We ran PBEsol ΔSCF on r²SCAN+rVV10 geometries on a surface Cu atom (bonded to 9 Cu, and to N of the adsorbate; 0.2 Å above the adsorbate-free surface's top heavy atom) beside intact adsorbed (3-aminopropyl)triethoxysilane on bare Cu(111) surface (adsorption density 0.67 nm⁻²) (remark: its lab check passed, but had no case like this) and found that its core-level Cu 2p3/2 binding energy (from the Fermi level, calibrated to one measured line) is 932.53 eV and its core-level Cu 2p3/2 binding-energy shift (relative to the substrate's own line) is -0.28 eV.